Compound & Space group & System & Method & Remark & Result \\
\hline
amorphous SiO2 of low density & - & over 5 cells of 108 atoms & r2SCAN+rVV10 & the glass is a bond-switching model & density 1.95 g/cm³ \\
hydrogen transfer from cyclo[C(CH3)CH2CH2CH2CH]* to the Sc/Si-terminated ScSi(010) surface (forming cyclo[C(CH3)CH2CH2CHCH]* + H*, axes c < a < b) & - & - & RPBE//rev-vdW-DF2 & the program warned about an electronic state & TS energy vs. gas-phase reactant 1.02 eV \\
overlayer of NH2 on Si-terminated MnP-type RhSi(011) (axes b < a < c) & - & simulation cell of 1.58 nm² in the surface plane & optB88-vdW//rev-vdW-DF2 & not checked against measurements; lies above a mixture of thinner and denser layers in rev-vdW-DF2 & average formation energy per adsorbed species at 6.3 per square nanometre, relative to NH3 and H2 in the gas phase -0.68 eV \\
Ta solute at the Σ19(116)[1-10] symmetric tilt GB in bcc Mo & - & 1.63 solute atoms/nm² & PBEsol & the same calculation in r2SCAN missed its lab check & min. E_seg, E(most stable segregation site) − E(most stable site in bulk Mo) -0.25 eV \\
SiCl4 on GaN(0001) with Cl:top-Ga = 3:4 & - & not dissociated, surface concentration 0.95E14 cm-2 & r2SCAN+rVV10 & the slab has an unscreened polarization field; a bond of the surface opens & closest nonbonded Cl···Cl contact between adsorbate and surface 3.58 Å; largest change in Si-Cl bond length on adsorption 0.003 Å \\
R-stacked bilayer BN switching from Ab Bc to Ab Ca stacking by interlayer sliding & - & 1 GPa out-of-plane compression, bottom-to-top site notation, anions capitalized & r2SCAN+rVV10 & not checked against measurements & monolayer 2D elastic constant C11 304.7 N/m; monolayer 2D elastic constant C12 64.7 N/m \\
Ag at the Σ27 (115)[1-10] symmetric tilt grain boundary in fcc Cu & - & one solute atom per 1.00 nm² & PBEsol & the same calculation in r2SCAN missed its lab check & E_seg at the most favorable segregation site, relative to a substitutional site in bulk Cu (negative if bound) -0.48 eV \\
PH2 adsorbed on Si-terminated hexagonal MoSi2(10-11) & - & - & rev-vdW-DF2 & the surface itself rearranges & shortest P–Si bond length between adsorbate and surface 2.30 Å; shortest P–Mo bond length between adsorbate and surface 2.46 Å; longest P-H bond length in the adsorbate 1.43 Å \\
wurtzite Al0.67Sc0.33N containing 8.33 at.% yttrium relative to total cations & - & (0001) film, biaxial strain ε = +2%, one quasi-random cation arrangement in an Al28Sc16Y4N48 cell & r2SCAN & the same calculation in r2SCAN+rVV10 missed its lab check & optical dielectric constant normal to the c-axis 5.23; optical dielectric constant along the c-axis 5.47 \\
substitution equilibrium [Y(H2O)8]³⁺ + Cl⁻ ⇄ [YCl(H2O)7]²⁺ + H2O in aqueous medium & - & - & ωB97M-V/C-PCM//B3LYP-D4 with no outer waters & the same calculation in ωB97M-V/SMD missed its lab check & log stability constant (log₁₀ K) at 25 °C 7.0 \\
gas-phase dissociation SiCl2(OEt)⁺ → SiCl(OEt) + Cl⁺ & - & - & ωB97M-V//ωB97X-D3(BJ) & not checked against measurements & energy of dissociation at 0 K 8.52 eV \\
NH2 coadsorbed with EtCp on Ru(0001) (EtCp preadsorbed at 1.9 nm⁻²) & - & simulation cell of 1.59 nm² in the surface plane & RPBE//rev-vdW-DF2 & the same calculation in rev-vdW-DF2 missed its lab check on clean surfaces; the clean surface's cell may differ in width & ΔE_ads relative to the clean surface (positive = weaker adsorption) 0.29 eV \\
electron-attachment-induced fragmentation of vapor-phase SbH2Br into SbH2⁻ and neutral Br & - & - & ωB97M-V//ωB97X-D3(BJ) & not checked against measurements & thermodynamic threshold energy at 0 K 1.28 eV \\
hexagonal tantalum disilicide & P6222 & vacancy-mediated Si self-diffusion jump, d = 2.83 Å, Δ(x, y, z) = (0.32, -0.37, 0) in fractional coordinates & PBEsol & not checked against measurements & forward hop barrier 0.54 eV \\
4H-carborundum & - & interstitial Fe, 4H polytype, charge -1, spin 1/2, about C1 symmetry, nucleus: Si with 4 C at 1.87 to 1.95 Å and 1 Fe at 2.25 Å, 2.25 Å from the atom with the most spin & r2SCAN on HSE06 geometries & the isotropic part lacks core polarization & isotropic hyperfine interaction with the ²⁹Si nucleus 10.4 MHz; b(²⁹Si) (A∥ = a + 2b) -1.04 MHz \\
amorphous In-Ga-Zn oxide (In:Ga:Zn = 1:3:6) & - & O atom (bonded to 4 Zn; 3.62 Å from the defect) at an O vacancy (charge +2; the missing O was bonded to 1 Ga and 3 Zn; nearest metals Zn at 1.9 Å, Zn at 2.4 Å, Ga at 2.8 Å, Zn at 3.0 Å and Zn at 3.1 Å) & r2SCAN & not checked against measurements; a learned potential made the glass; without the cell's charged background, about 0.2 eV higher per unit of positive charge; with the core hole its sign may differ & ΔEB(O 1s, initial state) with respect to the pristine-film O average 0.01 eV; defect-induced initial-state shift in the O 1s binding energy of the same atom 0.22 eV \\
a free-standing (112) film of 8 cation layers cut from tetragonal (P42/nmc) Hf0.5Zr0.5O2 & - & indexed on a 3.6 × 3.6 × 5.2 Å cell, Hf and Zr in alternate planes, with 2 × (O replaced by 2 F) on each face per 37 Å² cell & one-shot HSE06 on r2SCAN+rVV10 orbitals and geometries & not checked against measurements; the k-mesh can miss a band edge & ionisation energy (mean of both faces) 10.29 eV; electron affinity referenced to the mean vacuum level of the two surfaces 3.96 eV; calculated band gap Eg (counting any surface states) 6.33 eV \\
uncovered, distorted (100) face of TaN in its cubic phase & - & I atom (in H2ISi; bonded to Si, and to Ta of the surface) of reacted SiH2I2 (split into H2ISi (on Ta) and I (on Ta)), 0.65 nm⁻² coverage & r2SCAN+rVV10 & the thin slab distorts; the surface is metastable, as it has a lower form; other products may be lower & d(I–Si) 2.69 Å; r(I_ads–Ta_surf) 2.92 Å; z − z(top heavy atom of the adsorbate-free surface) 2.3 Å \\
single K atom adsorbed on a suspended 2H-MoS2 monolayer & - & - & HSE06 & - & preferred charge state when the Fermi level lies at the middle of the band gap 1 e; maximum stable charge state 1 e; lowest stable charge state 0.00 e \\
gaseous Si(SH)2 & - & name: bis(sulfanyl)silicon & binary-encounter-Bethe (BEB) theory on Hartree-Fock orbitals with an ωB97M-V threshold & not checked against measurements & peak value of the total electron ionisation cross-section Q_ion 11.4 Å²; electron kinetic energy at the ionisation cross-section peak (E_peak) 58 eV \\
the gas-phase reaction GaEt3(PH3) → GaEt3 + PH3 & - & - & a collision-limit estimate on ωB97M(2)//PBE0-D3(BJ) & not checked against measurements; at the collision or kT/h limit & maximum possible log10 k∞ at 200 °C, k∞ in s⁻¹ 13.0 \\
NiAl(110) (clean surface) & - & inhibitor layer of aniline (bound by aniline → C6H6N* + ½ H2), lateral cell area: 0.92 nm² & optB88-vdW//r2SCAN+rVV10 & r2SCAN+rVV10 missed its lab check on layers' densities and losses & number of molecules per unit area at saturation (until sites run out or further molecules gain over 0.5 eV less than the first) 4.3 molecules per nm² \\
polar Pca2₁ Hf0.5Zr0.5O2 containing Ba on 3.12% of cation sites together with compensating O-site vacancies on 1.56% of O sites & - & film orientation (001), biaxial strain 0%, alloy model: one Zr16Hf15BaO63 SQS, domain state: single, tensor axes: 1 = long axis, 3 = P direction from the fluorite reference & r2SCAN+rVV10 & not checked against measurements & elastic modulus C44 90 GPa; elastic modulus C55 87 GPa; elastic modulus C66 120 GPa \\
electron-impact dissociative attachment of CHF2Br gas forming CF2Br and H⁻ & - & - & ωB97M-V//ωB97X-D3(BJ) & not checked against measurements & thermodynamic threshold energy at 0 K 3.51 eV \\